Simulation summary

Q: What does hybrid DFT (HSE06) give for S5 Sr2 Zn1 Zr1 in Cmc2_1?
A: The electronic part of the relative permittivity (εel) is 5.68, the index of refraction is 2.38, the double refraction is 0.204, the sub-bandgap reflectance is 0.167 and the electronic polarizability αe is 30.0 Å³ per formula unit.

Task: estimate the hybrid DFT (HSE06) result for Al1 H2 Na3 O9 P2 in C2/m.
Answer: electronic part of the relative permittivity (εel) 2.28, index of refraction 1.51, double refraction 0.032, sub-bandgap reflectance 0.041 and electronic polarizability αe 13.4 Å³ per formula unit

Q: What does r2SCAN and r2SCAN+rVV10 give for CsDyCdSe3 in Cmcm?
A: The electronic part of the relative permittivity (εel) is 5.13, the ionic dielectric constant ε_ion is 6.27, the index of refraction is 2.26, the double refraction is 0.325, the sub-bandgap reflectance is 0.150 and the electronic polarizability αe is 25.6 Å³ per formula unit.

Task: estimate the hybrid DFT (HSE06) result for Ta9VO25 in I-4.
Answer: electronic part of the relative permittivity (εel) 4.38, index of refraction 2.09, double refraction 0.085, sub-bandgap reflectance 0.125 and electronic polarizability αe 60.0 Å³ per formula unit

Task: estimate the hybrid DFT (HSE06) result for K2MgH4 in I4/mmm.
Answer: electronic part of the relative permittivity (εel) 2.97, index of refraction 1.72, double refraction 0.027, sub-bandgap reflectance 0.070 and electronic polarizability αe 10.3 Å³ per formula unit

Q: What does r2SCAN+U and HSE06 give for heterosite FePO4?
A: The electronic part of the relative permittivity (εel) is 3.56, the ionic dielectric constant ε_ion is 6.31, the index of refraction is 1.89, the double refraction is 0.053, the sub-bandgap reflectance is 0.094 and the electronic polarizability αe is 7.56 Å³ per formula unit.
As measured, FePO4 (Pnma) has a refractive index of 1.89 (heterosite, at 589 nm, middle principal value, natural mineral, may contain Mn).

Q: What does r2SCAN+rVV10 and HSE06 give for CuZrF6·4H2O in P2_1/c?
A: The electronic part of the relative permittivity (εel) is 2.17, the ionic dielectric constant ε_ion is 4.25, the index of refraction is 1.47, the double refraction is 0.045, the sub-bandgap reflectance is 0.037 and the electronic polarizability αe is 13.1 Å³ per formula unit.

Task: estimate the hybrid DFT (HSE06) result for K2 O4 Zn3 in C2/c.
Answer: electronic part of the relative permittivity (εel) 3.23, index of refraction 1.80, double refraction 0.042, sub-bandgap reflectance 0.081 and electronic polarizability αe 13.3 Å³ per formula unit

Task: estimate the r2SCAN and r2SCAN+rVV10 result for hexahydroborite (Ca[B(OH)4]2·2H2O).
Answer: electronic part of the relative permittivity (εel) 2.37, ionic dielectric constant ε_ion 2.60, index of refraction 1.54, double refraction 0.012, sub-bandgap reflectance 0.045 and electronic polarizability αe 14.6 Å³ per formula unit
Experiment gives it a refractive index of 1.51 (hexahydroborite, at 589 nm, greatest principal value).

Q: What does DFT (r2SCAN) give for O3 Sc1 Y1 in R-3?
A: The electronic part of the relative permittivity (εel) is 4.12, the ionic dielectric constant ε_ion is 13.1, the index of refraction is 2.03, the double refraction is 0.064, the sub-bandgap reflectance is 0.116 and the electronic polarizability αe is 7.94 Å³ per formula unit.

Q: What does hybrid DFT (HSE06) give for Bi2 O5 Zr1 in Pnma?
A: The electronic part of the relative permittivity (εel) is 6.28, the index of refraction is 2.51, the double refraction is 0.174, the sub-bandgap reflectance is 0.185 and the electronic polarizability αe is 16.3 Å³ per formula unit.

Q: What does DFT (r2SCAN) give for Mg14CdZnO16 in Pmmm?
A: The electronic part of the relative permittivity (εel) is 3.24, the ionic dielectric constant ε_ion is 8.42, the index of refraction is 1.80, the double refraction is 0.018, the sub-bandgap reflectance is 0.082 and the electronic polarizability αe is 31.5 Å³ per formula unit.

Task: estimate the PBEsol+U result for monoclinic CuF2 in P2_1/c.
Answer: electronic part of the relative permittivity (εel) 2.89, ionic dielectric constant ε_ion 3.41, index of refraction 1.70, double refraction 0.140, sub-bandgap reflectance 0.067 and electronic polarizability αe 3.17 Å³ per formula unit

Task: estimate the r2SCAN and r2SCAN+rVV10 result for Cl4 Ga1 K1 in Pnna.
Answer: electronic part of the relative permittivity (εel) 2.56, ionic dielectric constant ε_ion 1.97, index of refraction 1.60, double refraction 0.016, sub-bandgap reflectance 0.053 and electronic polarizability αe 13.6 Å³ per formula unit

Q: What does r2SCAN+U+rVV10 and HSE06 give for F6 In1 Sb1 V1 in P3?
A: The electronic part of the relative permittivity (εel) is 3.07, the ionic dielectric constant ε_ion is 13.1, the index of refraction is 1.75, the double refraction is 0.083, the sub-bandgap reflectance is 0.075 and the electronic polarizability αe is 14.2 Å³ per formula unit.

Task: estimate the hybrid DFT (HSE06) result for Ca2 Li2 O13 Si5 in P-1.
Answer: electronic part of the relative permittivity (εel) 2.51, index of refraction 1.59, double refraction 0.013, sub-bandgap reflectance 0.051 and electronic polarizability αe 21.4 Å³ per formula unit

Task: estimate the hybrid DFT (HSE06) result for La2MgMoO6 in P-1.
Answer: electronic part of the relative permittivity (εel) 4.62, index of refraction 2.15, double refraction 0.064, sub-bandgap reflectance 0.133 and electronic polarizability αe 16.6 Å³ per formula unit

Q: What does r2SCAN+U and HSE06 give for Ag1 F6 Ni1 Rh1 in P4_2nm (remark: has imaginary modes)?
A: The electronic part of the relative permittivity (εel) is 2.98, the index of refraction is 1.73, the double refraction is 0.007, the sub-bandgap reflectance is 0.071, the electronic polarizability αe is 11.2 Å³ per formula unit and the frequency of the highest polar LO mode is 554 cm-1.

Q: What does DFT (r2SCAN) give for In1 S1 in Pnnm?
A: The electronic part of the relative permittivity (εel) is 7.85, the ionic dielectric constant ε_ion is 5.80, the index of refraction is 2.80, the double refraction is 0.466, the sub-bandgap reflectance is 0.225 and the electronic polarizability αe is 8.25 Å³ per formula unit.

Task: estimate the hybrid DFT (HSE06) result for In1 S3 Y1 in P2_1/m.
Answer: electronic part of the relative permittivity (εel) 5.04, index of refraction 2.24, double refraction 0.039, sub-bandgap reflectance 0.147 and electronic polarizability αe 18.7 Å³ per formula unit

Q: What does r2SCAN and r2SCAN+rVV10 give for Al1 As1 S4 in I222?
A: The electronic part of the relative permittivity (εel) is 4.28, the ionic dielectric constant ε_ion is 1.29, the index of refraction is 2.07, the double refraction is 0.358, the sub-bandgap reflectance is 0.121 and the electronic polarizability αe is 19.1 Å³ per formula unit.

Task: estimate the hybrid DFT (HSE06) result for Sr2GdSbO6 in P21/c.
Answer: electronic part of the relative permittivity (εel) 3.63, index of refraction 1.90, double refraction 0.008, sub-bandgap reflectance 0.097 and electronic polarizability αe 16.0 Å³ per formula unit

Task: estimate the DFT (r2SCAN) result for Zn2SeS in P3m1.
Answer: electronic part of the relative permittivity (εel) 5.84, ionic dielectric constant ε_ion 3.08, index of refraction 2.42, double refraction 0.020, sub-bandgap reflectance 0.172 and electronic polarizability αe 12.5 Å³ per formula unit

Q: What does DFT (r2SCAN) give for Ga1 Pd2 Sb1 Ti2 in I-42d?
A: The electronic part of the relative permittivity (εel) is 21.9, the ionic dielectric constant ε_ion is 5.35, the index of refraction is 4.68, the double refraction is 0.009, the sub-bandgap reflectance is 0.420 and the electronic polarizability αe is 23.2 Å³ per formula unit.